Simulation summary

| Formula | Space group | Case | Functional | Remark | Result | experiment |
|---|---|---|---|---|---|---|
| Ga11Ti2V11O48 | P1 | - | r2SCAN with the gap of HSE06, with independent particles | - | 193 nm k value of the film 1.18; optical constant n of the film at a wavelength of 193 nm 2.20 | - |
| O3-NaScO2 | - | (10-14) surface plane | r²SCAN | - | E_vac − E_VBM 5.00 eV | - |
| Gd2GeO5 | P21/c | - | r²SCAN | - | bulk modulus K 114 GPa | - |
| GaAl3As4 | P-4m2 | - | Boltzmann equation in r2SCAN | - | coherence fraction κC/(κP + κC) at 300 K from r2SCAN BTE calculations 0.13 %; anisotropy factor κ_lat(max)/κ_lat(min) at T = 300 K from the BTE with the r2SCAN meta-GGA 1.32; lattice thermal conductivity along the least conductive direction at 300 K (BTE, r2SCAN) 39.10 W/mK; average phonon broadening relative to mode frequency at 300 K from the BTE with the r2SCAN functional 0.30 %; isotropic average of the lattice thermal conductivity at 300 K at the r2SCAN level 47.5 W/mK | - |
| La2TaVO8 | Cm | - | DD-r2SCANH with spin-orbit coupling | - | energy by which the lowest direct gap exceeds the band gap with the DD-r2SCANH functional 0.42 eV | - |
| PbSnGe2Te4 | R3m | - | HSE | - | theoretical VBM–CBM gap 0.79 eV | - |
| SiSe | Cmc21 | - | DD-RSH-CAM with spin-orbit coupling | - | theoretical VBM–CBM gap 1.14 eV | - |
| BaCuScTeS2 | Cmcm | - | r²SCAN | - | theoretical minimum vertical gap between the valence and conduction bands 0.53 eV | - |
| Ag3Al5Se9 | Pna21 | - | r2SCAN+rVV10 | - | shear modulus of elasticity 17 GPa; Young's modulus E 45 GPa | - |
| CaB2O4 | Pbcn | - | r2SCAN+rVV10 | - | heat of formation -2.95 eV/atom | formation enthalpy = -2031 kJ/mol (298 K) |
| AlWO4 | C2/m | (20-1) surface plane | r2SCAN+U | - | surface formation energy 0.98 J/m2 | - |
| Tm3Au3Sb4 | I-43d | - | r²SCAN | - | volume 23.6 Å^3/atom | - |
| LiFe2Rh2IrO8 | P43212 | (100) surface | r2SCAN+U | - | WF 4.86 eV | - |
| Co3NiSi8 | Pm-3m | - | r2SCAN, for the best-conducting or the mean polarisation | above a zero of ε1 at 1.75 eV that is too damped to count | lowest plasmon energy (best-conducting or mean polarization) 21.12 eV | - |
| Sc(OCN)(OH)2 | Ima2 | - | HSE | - | volume 13.3 Å^3/atom | - |
| Li2HgS2 | P-4m2 | temperature: 300 | Boltzmann equation in PET-MAD, on a structure that the potential relaxed and DFT didn't | - | mean frequency-normalised phonon linewidth at 300 K from MLIP-based Boltzmann transport 10.34 % | - |
| La4Al3 | I4/mmm | - | r²SCAN | the magnetic order is undecided | maximum local magnetic moment 0.17 μ_B; magnetization 0.00 T; absolute spin polarisation at the Fermi level 0.00 %; energy of the lowest non-ferromagnetic order relative to the ferromagnetic state -1 meV per magnetic atom | - |
| orthorhombic MgSiN2 | Pna21 | - | r²SCAN | - | heat of formation -1.37 eV/atom | - |
| CoCu3 | P-6m2 | - | r²SCAN | the magnetic order is undecided | net spin moment 0.00 μ_B/atom | - |
| ZnSc8Hf4Zr2N15 | I4/m | - | r²SCAN | - | shear modulus of elasticity 168 GPa; Young's modulus E 408 GPa | - |
| CsK2As | Fm-3m | (111) surface | r2SCAN+rVV10 | - | surface formation energy 0.28 J/m2 | - |
| ordered In0.5Al0.5Sb | R3m | - | r2SCAN+rVV10 | - | net spin moment 0.00 μ_B/atom | - |
| SiO2 | C2/c | temperature: 300 | Boltzmann equation in PET-MAD, on a structure that the potential relaxed and DFT didn't | - | average lattice thermal conductivity at 300 K from the Boltzmann transport equation with a machine-learned potential 3.69 W/mK; average isotopically pure lattice thermal conductivity at 300 K (BTE, machine-learning potential) 3.70 W/mK; mean frequency-normalised phonon linewidth at 300 K from MLIP-based Boltzmann transport 1.80 %; ratio of coherences' conductivity κC to total lattice thermal conductivity at 300 K (Boltzmann equation, machine-learned force field) 23.00 %; relative contribution of four-phonon processes to the scattering of heat-carrying modes at 300 K, from the Boltzmann transport equation with a machine-learned potential 14.0 %; cutoff MFP giving half of the total lattice thermal conductivity at 300 K by the BTE with a machine-learned force field 10.4 nm | SiO2 (amorphous, vitreous silica): thermal conductivity = 1.4 W/(m K) (298 K) |
| AgTa3O8 | P-1 | - | GGA-PBEsol | - | shear modulus of elasticity 44 GPa; Young's modulus E 120 GPa | - |
| Cu2SiTe3 | Cc | temperature: 900, bands: hse06, carriers: holes, doping: 19 | phonons at Γ and the response to a field (r2SCAN) | - | DC dielectric constant specified in the AMSET settings 15.9; effective polar phonon frequency in energy units 27 meV | - |
| Cu2Te | P-3m1 | - | r2SCAN+rVV10 | - | volume 18.7 Å^3/atom | - |
| CdAsP | I212121 | temperature: 300 | Boltzmann equation in r2SCAN | - | orientation-averaged phonon thermal conductivity at 300 K from r²SCAN Boltzmann transport calculations 4.24 W/mK; lattice thermal conductivity along the least conductive direction at 300 K (BTE, r2SCAN) 3.29 W/mK; anisotropy factor κ_lat(max)/κ_lat(min) at T = 300 K from the BTE with the r2SCAN meta-GGA 1.70; average phonon broadening relative to mode frequency at 300 K from the BTE with the r2SCAN functional 1.56 %; coherence fraction κC/(κP + κC) at 300 K from r2SCAN BTE calculations 1.82 % | - |
| TiPdPb | F-43m | temperature: 300, grain: 50 | Boltzmann equation in r2SCAN | - | orientation-averaged phonon thermal conductivity at 300 K from r²SCAN Boltzmann transport calculations 9.12 W/mK; lattice thermal conductivity along the least conductive direction at 300 K (BTE, r2SCAN) 9.12 W/mK; anisotropy factor κ_lat(max)/κ_lat(min) at T = 300 K from the BTE with the r2SCAN meta-GGA 1.00; average phonon broadening relative to mode frequency at 300 K from the BTE with the r2SCAN functional 1.10 %; coherence fraction κC/(κP + κC) at 300 K from r2SCAN BTE calculations 1.00 %; direction-averaged κL (r2SCAN, phonon BTE, 300 K, grain size 50 nm) 2.99 W/mK | - |
| LiVCl6 | R-3 | - | HSE | - | theoretical minimum vertical gap between the valence and conduction bands 1.66 eV | - |
| CsHgScSe3 | P21/m | - | HSEsol | without LO-TO splitting | highest optical phonon frequency at Γ 266 cm^-1 | - |
| Sc4In2O9 | P-3c1 | - | HSE | - | volume 12.0 Å^3/atom | - |
| Mg4NiGe | Cmce | - | r²SCAN | - | shear modulus of elasticity 40 GPa; Young's modulus E 99 GPa | - |